Simulation summary

With DFT-HSE06, we obtain for V_W–V_Se divacancy in free-standing monolayer 2H-WSe2 (remark: not checked against measurements) a binding energy (positive if they attract) (between neutral defects) of 2.16 eV.

Calculations on the gas-phase DEA reaction TaClBr + e⁻ → TaCl + Br⁻ with PBE0-D3(BJ)//ωB97X-D3(BJ) (remark: not checked against measurements; includes a large, rough spin-orbit shift; a ground state's spin is unsure) yield a thermochemical threshold energy at 0 K of 1.36 eV.

Calculations on 4L MoSe2 (AbA-CaC-BcB-CbC) (registry given bottom first, anions in caps) with r2SCAN+rVV10 yield a spacing between the facing atomic planes of layers 1 and 2 (from the bottom) of 3.252 Å, a spacing between the facing atomic planes of layers 2 and 3 (from the bottom) of 3.244 Å and a spacing between the facing atomic planes of layers 3 and 4 (from the bottom) of 3.253 Å.

With DFT-r2SCAN, we obtain for an In atom (bonded to 5 O; 3.57 Å from the defect) at an O vacancy (charge 0; the missing O was bonded to 2 In and 1 Ga; nearest metals Ga at 1.6 Å, In at 1.8 Å, In at 2.4 Å, Ga at 3.4 Å and In at 3.6 Å) in a-InGaZnO4 (low density, 4.75 g/cc) (remark: not checked against measurements; a learned potential made the glass; with the core hole its sign may differ) an initial-state In 1s binding-energy shift (relative to its element's mean in the defect-free film) of -0.09 eV and an initial-state In 1s binding-energy shift (relative to the same atom without the defect) of 0.10 eV.

With r2SCAN+rVV10//rev-vdW-DF2, we obtain for C6H6 overlayer on CsCl-structured RuSi(110) with both Ru and Si exposed (1.7 nm² surface supercell) (remark: not checked against measurements; at best metastable in rev-vdW-DF2; a forced packing, past saturation) a mean adsorption energy per adsorbate (negative if bound) (2.9 per nm²) of 0.53 eV.

Calculations on a substrate-free ZrO2 film 8 cation layers thick, cut parallel to the (112) plane of the tetragonal P42/nmc crystal (3 adsorbed HF per face per 37 Å² surface unit cell, indices based on a 3.6 × 3.6 × 5.2 Å unit cell) with one-shot HSE06 on r2SCAN+rVV10 orbitals and geometries (remark: not checked against measurements; it may have no barrier to the lower form; only metastable) yield a surface energy (mean of both faces, relative to the crystal and free HF at 0 K) of -0.97 J/m², an energy relative to the bulk monoclinic (P21/c) phase and free HF at 0 K of -184.2 meV per cation and an energy change from the bare film (per HF taken up, negative if favorable) of -1.984 eV.

With r2SCAN molecular dynamics, we obtain for one impact of a neutral 25 eV He atom on adsorbate-free W(100) (projectile launched perpendicular to the surface, aimed to miss top-layer tungsten by 0.77 Å and tungsten 1.5 Å deep by 1.23 Å, 0 K substrate, depths taken from the highest host atom, negative above it) (remark: one trajectory, not a mean) a depth of the projectile (at 0.4 fs) of -3.42 Å, a depth of the projectile (at 2.2 fs) of -2.77 Å, a depth of the projectile (at 4.1 fs) of -2.12 Å, a depth of the projectile (at 6 fs) of -1.47 Å, a depth of the projectile (at 8.1 fs) of -0.84 Å and a depth of the projectile (at 10.4 fs) of -0.47 Å.

Calculations on the reaction Si3H8(g) → Si2H5* + SiH3* (dissociative adsorption) at two bonded surface atoms (bare Si and bare Si) on otherwise H-terminated Si(110) (surface cell area 1.25 nm²) with HSE06-D3(BJ)//r2SCAN+rVV10 with a CCSD(T) cluster correction (remark: r2SCAN+rVV10 missed its lab check on barriers; a lower path may exist) yield an activation barrier (from the adsorbed state) of 0.59 eV, a transition-state energy (relative to the separated reactants) of -0.07 eV, a reverse barrier of 2.64 eV and an overall barrier (largest rise from any state to a later one) of 0.59 eV.

With r2SCAN molecular dynamics, we obtain for the recoil ejection of Cl from the surface of clean Al(111) + 4.8 Cl/nm² (0.83 nm² slab at 0 K, outermost Cl with 1 bond to substrate Al, launched at 6.594 eV along the outward normal, single run) a magnetic moment within the Cl's atomic spheres (at 9.07 fs) of 0.00 μB, a magnetic moment within the Cl's atomic spheres (at 19.7 fs) of 0.00 μB, a magnetic moment within the Cl's atomic spheres (at 32.45 fs) of 0.00 μB, a magnetic moment within the Cl's atomic spheres (at 45.23 fs) of 0.32 μB, a magnetic moment within the Cl's atomic spheres (at 63.21 fs) of 0.42 μB and a magnetic moment within the Cl's atomic spheres (at 80.18 fs) of 0.43 μB.

With harmonic transition-state theory on rev-vdW-DF2, we obtain for the reaction AlFI2* → AlI2* + F* on Al/Rh-terminated RhAl(110) (remark: this method missed its lab check on barriers; a pose with a barely broken bond is lower; only an estimate, as no saddle converged) a log10 of the backward rate constant in s⁻¹ (300 °C, per site at unit coverages) of 11.5.

Calculations on the ionization equilibrium [VO2(C3H4O4)(H2O)3]⁺ ⇌ H⁺ + [VO(C3H2O4)(OH)(H2O)2] + H2O in aqueous media (ligand, in any protonation state: malonate) with r2SCAN-D4/SMD//B3LYP-D4 with 12 explicit outer waters (remark: the same calculation in ωB97M-V/SMD missed its lab check; the method's mean absolute error on like measurements is 2.6 log units) yield a pKa at 25 °C of -7.9.

With ωB97M-V//ωB97X-D3(BJ), we obtain for the gas-phase dissociation Ta(tBu)F4⁺ → TaF4 + tBu⁺ (remark: not checked against measurements) a dissociation energy at 0 K of 0.52 eV.

Calculations on one tungsten atom on an unsupported, defect-free monolayer of 1H-MoTe2 (adsorption configuration, supercell of 63 atoms excluding the adatom) with HSE06+rVV10 on r2SCAN+rVV10 geometries yield a highest filled level relative to the vacuum (on the atom's side) of -4.74 eV and a lowest empty level relative to the vacuum (on the atom's side) of -3.88 eV.

Calculations on *HCHO → *HCO + *H on the Co/Si-terminated CoSi(100) facet with r2SCAN+rVV10//rev-vdW-DF2 (remark: not checked against measurements; the slab's lower magnetic state isn't used) yield a reaction energy (each species adsorbed separately) of 0.15 eV.

With ωB97M-V without VV10//ωB97X-D3(BJ), we obtain for gaseous Se(NEtMe)(OH) (name: (ethylmethylamido)(hydroxo)selenium) a dipole moment of 1.93 D.

With r2SCAN on r2SCAN+rVV10 geometries, we obtain for the reaction Hf-N + H2O → Hf-OH + H-N of one molecule with one Hf-N bond in amorphous Hf2Si2O5N2 network (for a representative 2.12 Å Hf–N bond, attacked Hf coordinated by 3 O and 2 N, leaving N by 1 Si and 2 Hf at 99° and 135° to the bond) (remark: the same calculation in r2SCAN+rVV10 missed its lab check on reaction energies; a learned potential made the glass; other bonds change too; the search is unsure in glasses with a metal; the attacked bond doesn't fully break) a reaction energy (from the free gas and the empty glass, negative if favourable) of 0.44 eV.

With optB88-vdW//rev-vdW-DF2, we obtain for the reaction Ru(acac)2(CO)2* → Ru(CH3C(O)CHC(CH2)O)(acac)(CO)2* + H* on Ru(0001) precovered with 5.0 H per nm² (1.59 nm² cell, acac: acetylacetonate) (remark: the same calculation in rev-vdW-DF2 missed its lab check on clean surfaces' barriers; the search may have missed a lower arrangement of the layer) an activation barrier from the adsorbed reactant of 0.11 eV and an energy of the transition state less that on the clean surface, both relative to the gas of 0.15 eV.

Calculations on a Br atom (bonded to Al) of intact adsorbed AlBr3 on bare Cu(111) slab (surface coverage 1.14 nm⁻²) with RPBE ΔSCF on r2SCAN+rVV10 geometries (remark: its lab check passed, but had no case like this) yield a core-level Br 3d5/2 binding energy (from the Fermi level, calibrated to one measured line) of 69.05 eV.

With r2SCAN-D4//ωB97X-D3(BJ), we obtain for the gas-phase dissociative electron attachment e⁻ + GeMe(OMe)2 → GeMe(OMe)⁻ + OCH3 (remark: not checked against measurements) a thermochemical threshold energy at 0 K of 1.63 eV.

With DFT-r2SCAN, we obtain for a substitutional H impurity at the As site (HAs) in c-BAs a unpaired electrons (charge +1) of 1, a unpaired electrons (charge -1) of 1 and a local moment on the H atom (charge -1, in its PAW sphere) of 0.00 μB.

Calculations on a recoiling N atom in AlN [P63mc] (wurtzite structure, bonded to 4 Al, 192-atom cell at 0 K, kicked about 3° off the line of one of its bonds, towards that neighbour, 3° from pointing at a bonded neighbour, 71° from the c axis, on a line that passes 0.1 Å from the Al atom 1.9 Å ahead) with r2SCAN molecular dynamics yield a farthest excursion of the struck atom (after a recoil of 11.9 eV) of 1.12 Å, a farthest excursion of the struck atom (after a recoil of 14.3 eV) of 1.23 Å, a farthest excursion of the struck atom (after a recoil of 17.2 eV) of 1.33 Å, a farthest excursion of the struck atom (after a recoil of 20.6 eV) of 1.42 Å, a farthest excursion of the struck atom (after a recoil of 24.8 eV) of 1.52 Å and a farthest excursion of the struck atom (after a recoil of 29.7 eV) of 1.63 Å.

With a collision-limit estimate on ωB97M-V//PBE0-D3(BJ), we obtain for the gas-phase reaction Ru(allyl)2(CO)2 → Ru(allyl)(CO)2 + allyl (remark: not checked against measurements; unsure, as CCSD(T) disagrees) a log10 of an upper bound on the high-pressure rate constant in s⁻¹ (200 °C) of -5.6, a log10 of an upper bound on the high-pressure rate constant in s⁻¹ (300 °C) of -1.0 and a log10 of an upper bound on the high-pressure rate constant in s⁻¹ (400 °C) of 2.2.

With scalar-relativistic CCSD(T), we obtain for a pair of neutral Cu and Hg atoms in vacuum (lowest-energy state found, with respect to the isolated atoms) (remark: not checked against measurements) an interaction energy (1.4 Å apart) of 31.84 eV, an interaction energy (1.5 Å apart) of 20.22 eV, an interaction energy (1.6 Å apart) of 12.71 eV, an interaction energy (1.8 Å apart) of 4.723 eV, an interaction energy (2 Å apart) of 1.449 eV and an interaction energy (2.2 Å apart) of 0.190 eV.

With rev-vdW-DF2, we obtain for O at the CSL interface of Ru(0001) with two graphene layers (one solute atom per 0.82 nm², matched at 13:16 surface cells, rotated by 13.9°, graphene strained by -1% and -1%) (remark: not checked against measurements; an idealized interface, with no sites tried inside the graphene) a segregation energy from an interstitial site in bulk Ru (negative if bound) (most stable site) of -2.89 eV.

With r2SCAN+rVV10, we obtain for the reaction Ru(PhEt)(Et-chd) → Ru(PhEt)* + Et-chd (Ru(PhEt)(Et-chd) = (1-ethyl-1,4-cyclohexadiene)(ethylbenzene)ruthenium) at a full inhibitor layer of trimethoxy(propyl)silane (bound by Si(nPr)(OMe)3 + H* → SiC5H13O2* + CH4O; 2.8 per nm²), less one molecule per cell, on a-SiO2 with a surface OH coverage of 4.1 per nm² (1.45 nm² surface unit cell) (remark: not checked against measurements; one patch of a glass that a learned potential made; the slab has a lower form) a reaction energy (from the separated reactants to the separated products) of 2.84 eV.

With DFT-r2SCAN, we obtain for tetragonal HfO2:C (P42/nmc, C at 6.25% of cations) (cell and ions relaxed to zero stress, single Hf30C2O64 SQS cell) (remark: not checked against measurements; the tetragonal cell is distorted, and is tetragonal only on average) a shortest edge of the pseudocubic cell of 5.058 Å, a middle edge of the pseudocubic cell of 5.090 Å and a longest edge of the pseudocubic cell of 5.206 Å.

With DFT-PBEsol, we obtain for N migration by the interstitial mechanism in C [Fd-3m] (path: the lowest for long-range travel, charge 0) (remark: the same calculation in r2SCAN missed its lab check) a lowest principal value of the saddle's elastic dipole less the ground state's orientation average (positive if it expands the crystal) of -17.1 eV, a middle principal value of the saddle's elastic dipole less the ground state's orientation average (positive if it expands the crystal) of -10.7 eV and a highest principal value of the saddle's elastic dipole less the ground state's orientation average (positive if it expands the crystal) of 28.3 eV.

Calculations on SrHg3 [P63/mmc] (at the r2SCAN equilibrium geometry) with LAK + Boltzmann transport with a constant mean free path (remark: the same calculation in r2SCAN missed its lab check) yield an apparent carrier density from the size of the mean Hall coefficient at 295 K of 3.41 ×10²² cm⁻³ and a Hall mobility at 295 K per nm of mean free path of 1.35 cm²/(V s).

With LAK ΔSCF on r2SCAN geometries, we obtain for an O atom (of a hydroxyl; neighbours Zn at 2.00 Å (which has 4 O), In at 2.28 Å (5 O), In at 2.42 Å (3 O); H at 0.979 Å; 0.98 Å from the defect) at interstitial H (charge -1; as a hydroxyl; nearest metals Zn at 2.5 Å, Zn at 2.6 Å, In at 2.7 Å, In at 2.8 Å and Zn at 2.9 Å) in amorphous InGaZnO_x (In/Ga/Zn molar ratio 1/1/4) (remark: a learned potential made the glass; it may ionize in a larger cell; metals trap two of the electrons, and in HSE06 such forms are almost never as stable as charge +1; without the cell's charged background, about 0.2 eV higher per unit of positive charge) a core-level O 1s binding-energy shift (relative to its element's mean in the defect-free film) of 1.74 eV.

Calculations on the gas-phase reaction BH3(SMe2) → BH3 + Me2S with a collision-limit estimate on PBE0-D3(BJ) (remark: not checked against measurements) yield a log10 of an upper bound on the high-pressure rate constant in s⁻¹ (200 °C) of 3.6, a log10 of an upper bound on the high-pressure rate constant in s⁻¹ (300 °C) of 6.0 and a log10 of an upper bound on the high-pressure rate constant in s⁻¹ (400 °C) of 7.6.

With r2SCAN+rVV10, we obtain for the reaction SiH3* → SiH2* + H* (decomposition of an adsorbed fragment; the group's H moves to a surface Si atom that is three or more bonds from its site, and its Si atom bonds to a surface Si atom that is bonded to its site) at the two atoms of one dimer (Si-SiH3 and Si-H) on otherwise clean Si(001)-2×1, with one C atom in the nearest like top site that isn't bonded to the site (2.36 nm² cell) (remark: this method missed its lab check on barriers; a bare dimer is flat rather than buckled in some state; a lower path may exist; a spin crossing wasn't calculated; a structure isn't fully relaxed; its electronic state is in doubt; the product isn't quite the equation's) a reverse barrier (from an intermediate) of 0.40 eV.

With DFT-PBEsol, we obtain for polar orthorhombic (Pca21) HfO2 with Al on 6.25% of the cation sites and compensating vacancies on 1.56% of the O sites (epitaxial constraint: polar phase (001), biaxial strain -3%, orientation of lowest energy for this phase, 1 SQS, Hf30Al2O63) (remark: not checked against measurements) a shortest edge of the pseudocubic cell of 4.848 Å, a middle edge of the pseudocubic cell of 5.062 Å and a longest edge of the pseudocubic cell of 5.273 Å.